Simulation summary

r²SCAN ΔSCF on r²SCAN+rVV10 geometries run on bare W(110), P atom (bonded to 3 H, and to W of the surface) of intact adsorbed PH3, coverage 0.88 per nm² (remark: its lab check passed, but had no case like this; at best metastable, as a reacted form is lower) finished: P 2p3/2 core-level binding energy (CLBE, Fermi-level reference, aligned to one measured peak) = 130.64 eV